{"compound": "monoclinic C₆H₉N₃S₂", "space_group": "P2₁", "system": "+1.5% biaxial strain in the (001) plane", "method": "OFR2", "average electron effective mass [m_0]": 2.14}